Simulation summary

* H-covered Ge(111), reaction SiCl2(g) + H* → SiHCl2* (insertion in a surface bond) at a surface Ge atom, 1.25 nm² cell: r2SCAN+rVV10 Si-Ge distance at the transition state (a bond that the reaction forms) 2.46 Å, Si-H distance at the transition state (a bond that the reaction forms) 1.65 Å, Ge-H distance at the transition state (a bond that the reaction breaks) 1.92 Å, lower bound on the transition state's imaginary frequency 348 cm-1